1. Mn-Co-Ni compound Mn<sub>2</sub>CoNi [P4/mmm]: DFT-PBEsol longitudinal sound speed in the polycrystalline material 6.062 km s⁻¹, shear sound speed (polycrystalline) 3.274 km s⁻¹, Debye temperature from elastic constants 481.7 K
2. zinc-blende InP [F-43m]: PET-OMat-S (machine-learned potential) longitudinal sound speed in the polycrystalline material 4.653 km s⁻¹, shear sound speed (polycrystalline) 2.590 km s⁻¹, Debye temperature from elastic constants 288.2 K [measured: longitudinal speed of sound 5.13 km/s, transverse speed of sound 3.1 km/s, Debye temperature 321 K (zincblende, 300 K)]